## ordered Hf0.5Zr0.5O2 in P21, silicon interstitial (Si(i)), ordered alloy, under the most favorable growth conditions for the defect, Δμ_Si = -0.02 eV relative to the elemental phase
r2SCAN with HSE06 band edges results
remark: a lower state may be missing; not checked against measurements
charge-state -3 formation energy (EF at the VB maximum): 21.09 eV